Computed values

Within r2SCAN, Ta₂Sr₃O₇ [Cmcm] is found to have an E_f of -3.10 eV atom⁻¹.